Calculated properties

We ran DFT-PBEsol on substitutional sulfur on the phosphorus site (site 2 of 3) in Y$_{2}$RuNi$_{3}$P$_{4}$ (P-4m2) (1/16 substitution) and found that its average DOS within approximately ±0.4 eV of the Fermi level is 0.440 states/eV per atom.

When AlB2-type ytterbium diboride is calculated with DFT-HSE06, the average DOS within approximately ±0.4 eV of the Fermi level is 0.227 states/eV per atom.

When Y2Ni4Ga3Si (P-4m2) is calculated with v2-sregTM, the average DOS within approximately ±0.4 eV of the Fermi level is 0.628 states/eV per atom.

We ran DFT-r2SCAN on O substituting for C (site 2 of 4) in NbTi5C6 (P2/m) (1 in 24) and found that its average DOS within approximately ±0.4 eV of the Fermi level is 0.224 states/eV per atom.

When tungsten diarsenide (C2/m) is calculated with DFT-PBEsol, the average DOS within approximately ±0.4 eV of the Fermi level is 0.397 states/eV per atom.

When substitutional silicon on the arsenic site (site 3 of 3) in Al$_{5}$BN$_{3}$As$_{3}$ (P3m1) (1/12 substitution) is calculated with optB88-vdW, the average DOS within approximately ±0.4 eV of the Fermi level is 0.123 states/eV per atom.

When a neutral missing lanthanum atom in LaRu$_{2}$GeN (Cmcm) (supercell size: 30 atoms) is calculated with optB88-vdW, the average DOS within approximately ±0.4 eV of the Fermi level is 0.615 states/eV per atom.

We ran DFT (LDA) on substitutional selenium on the tellurium site (4-fold site) in Pt$_{4}$AgTe$_{8}$ (I-4m2) (1/16 substitution) and found that its average DOS within approximately ±0.4 eV of the Fermi level is 0.429 states/eV per atom.

When a neutral missing titanium atom (site 2 of 2) in YTi$_{3}$Pd$_{12}$ (P4/mmm) (supercell size: 32 atoms) is calculated with TM, the average DOS within approximately ±0.4 eV of the Fermi level is 0.595 states/eV per atom.

We ran rev-vdW-DF2 on a neutral Ga vacancy in ZrCuGa (Imm2) (24-atom cell) and found that its average DOS within approximately ±0.4 eV of the Fermi level is 0.737 states/eV per atom.

We ran DFT-PBEsol on PdAg5 (Cmmm) and found that its average DOS within approximately ±0.4 eV of the Fermi level is 0.277 states/eV per atom.

When a neutral carbon interstitial in Ca$_{4}$HfNb$_{3}$N$_{8}$ (R-3m) (supercell size: 32 atoms) is calculated with HISS, the average DOS within approximately ±0.4 eV of the Fermi level is 0.154 states/eV per atom.

We ran HISS on substitutional arsenic on the aluminum site (next to 6 Al and 8 Ru) in Ru$_{2}$Al$_{3}$ (I4/mmm) (x_As = 3.7%) and found that its average DOS within approximately ±0.4 eV of the Fermi level is 0.170 states/eV per atom.

We ran OFR2 on substitutional tantalum on the hafnium site (12-fold site) in Hf$_{6}$VAs$_{2}$ (P31m) (1/18 substitution) and found that its average DOS within approximately ±0.4 eV of the Fermi level is 0.746 states/eV per atom.

We ran DFT-PBEsol on MgPt$_{7}$ (Fm-3m) and found that its average DOS within approximately ±0.4 eV of the Fermi level is 1.007 states/eV per atom.

When WCo$_{4}$Rh$_{4}$ (Cm) is calculated with DFT-HSE06, the average DOS within approximately ±0.4 eV of the Fermi level is 0.408 states/eV per atom, the DOS spin polarization near E$_{F}$ is -33.70 % and the maximum local spin moment is 2.352 Bohr magnetons.

We ran DFT-HSE06 on a neutral missing germanium atom (6-fold site) in ZrNi$_{3}$Ge$_{2}$Si$_{2}$ (Pm) (supercell size: 32 atoms) and found that its average DOS within approximately ±0.4 eV of the Fermi level is 0.324 states/eV per atom.

We ran HISS on a neutral missing magnesium atom in Mg$_{2}$Ni$_{3}$B (R-3m) (supercell size: 24 atoms) and found that its average DOS within approximately ±0.4 eV of the Fermi level is 0.294 states/eV per atom.

We ran BEEF-vdW on substitutional aluminum on the germanium site (next to 4 Ge and 4 Hf) in HfAgGe$_{2}$ (P4/nmm) (1/16 substitution) and found that its average DOS within approximately ±0.4 eV of the Fermi level is 0.414 states/eV per atom.

We ran TM on a neutral O vacancy (next to 1 Ir) in Sc2IrInO8 (Cmmm) (24-atom cell) and found that its average DOS within approximately ±0.4 eV of the Fermi level is 0.473 states/eV per atom.

We ran r2SCAN+SOC on NbAu$_{2}$ (P6/mmm) and found that its average DOS within approximately ±0.4 eV of the Fermi level is 0.347 states/eV per atom.

When NbPd6Cu (P4/mmm) is calculated with LDA (VWN), the average DOS within approximately ±0.4 eV of the Fermi level is 0.768 states/eV per atom.

We ran DFT-PBEsol on substitutional germanium on the thallium site in NaPdTl$_{2}$F$_{6}$ (I4/mmm) (1/6 substitution) (remark: doubtful: the average over energy may be far from the value at the Fermi level itself, and can even change the other way) and found that its average DOS within approximately ±0.4 eV of the Fermi level is 0.234 states/eV per atom.

When substitutional nickel on the zinc site (site 1 of 3) in EuZn$_{11}$ (I4$_{1}$/amd) (1/22 substitution) is calculated with DFT-PBEsol, the average DOS within approximately ±0.4 eV of the Fermi level is 0.789 states/eV per atom, the DOS spin polarization near E$_{F}$ is 67.87 %, the M$_{tot}$ per cell is 13.74 Bohr magnetons and the maximum local spin moment is 6.738 Bohr magnetons.

When inverse perovskite Yb$_{3}$SnO is calculated with DFT-PBEsol, the average DOS within approximately ±0.4 eV of the Fermi level is 8.271 states/eV per atom.

When a neutral missing gallium atom (2-fold site) in BaCo$_{2}$Ga$_{9}$ (P6/mmm) (supercell size: 24 atoms) is calculated with SG4, the average DOS within approximately ±0.4 eV of the Fermi level is 0.427 states/eV per atom.

When a neutral missing germanium atom (site 3 of 4) in Ge$_{4}$Bi$_{3}$InTe$_{10}$ (Pm) (supercell size: 36 atoms) is calculated with HSEsol (remark: doubtful: the average over energy may be far from the value at the Fermi level itself, and can even change the other way), the average DOS within approximately ±0.4 eV of the Fermi level is 0.213 states/eV per atom.

We ran DFT-HSE06 on Tl substituting for Al in MnAl12 (Im-3) (4.17% Tl) and found that its average DOS within approximately ±0.4 eV of the Fermi level is 0.241 states/eV per atom.

When substitutional carbon on the boron site in Sc$_{2}$VIr$_{5}$B$_{2}$ (P4/mbm) (1/8 substitution) is calculated with DFT-PBEsol, the average DOS within approximately ±0.4 eV of the Fermi level is 0.524 states/eV per atom, the DOS spin polarization near E$_{F}$ is 14.47 % and the maximum local spin moment is 0.453 Bohr magnetons.

We ran HISS on a neutral missing zinc atom (site 2 of 2) in Ti$_{12}$AgZn$_{3}$ (P4/mmm) (supercell size: 32 atoms) and found that its average DOS within approximately ±0.4 eV of the Fermi level is 0.883 states/eV per atom.

We ran DFT-r2SCAN on Pb$_{2}$UCoO$_{6}$ (Fm-3m) (remark: doubtful) and found that its average DOS within approximately ±0.4 eV of the Fermi level is 0.539 states/eV per atom and its DOS spin polarization near E$_{F}$ is -59.35 %.

When Bi substituting for Se (next to 1 Mo and 2 W) in W2TiMoSe8 (Pmm2) (1 in 16) is calculated with mBEEF, the average DOS within approximately ±0.4 eV of the Fermi level is 0.428 states/eV per atom.